First-principles data

Within r2SCAN, MnFeSe2 (space group Pccm) is found to have a formation energy of -0.61 eV/atom.

NH$_4$SnI$_3$ (space group R3m, No. 160) was studied in r2SCAN, where its formation energy equals -0.47 eV/atom.

Within HSE06, RbLa$_2$TaO$_6$ (space group P$\bar{3}$1m, No. 162) is found to have a formation energy of -3.03 eV/atom.

NaCd2InS4 (space group Cm) was studied in r2SCAN+rVV10, where its formation energy equals -0.88 eV/atom.